DFT results

crystal  case  method  remark  per-cell infrared absorption intensity for light polarized normal to the surface [km/mol]
(101) surface of α-cristobalite SiO2 with 4.9 Q³ silanols/nm²  band of the O-H stretch of OH bonded to Hf and Si (one mode per cell) at the reacting site after the step O-Hf(OMe)3* → O-HfH(OMe)2* + H2C=O (earlier: Hf(OMe)4 monomer binds at O-H and loses OMe as MeOH), 1.6 nm² cell  PBEsol  not checked against measurements; another conformer than in r2SCAN+rVV10; the product may have lower forms  11
H:Si(001)-2×1  band of the wag of SiH2 bonded to two Si (one mode per cell) at the reacting site before the step H* + H* → H2(g) (with one atom from each of two neighbouring top atoms that aren't dimerised (SiH-H and GeH-H); each site atom also has an outer H), 2.4 nm² cell  r2SCAN+rVV10  not checked against measurements  0.0